Simulation summary

methylated a-SiO2 slab modeling SiOCH, bearing 2.8 Si-CH3 groups and 1.4 OH groups per nm², Ge2H6 adsorbed, simulation cell cross-section 1.45 nm² | optB88-vdW//r²SCAN+rVV10 (remark: not checked against measurements; one patch of a glass that a learned potential made; the slab may have a lower form) | E_ads of the molecule (negative = bound): -0.61 eV